Computed values

We ran PBE surface energies in the Wulff construction on TiN (B1) with the N-richness parameter set to 0.98 and found that its share of {100} facets is 19.5 %.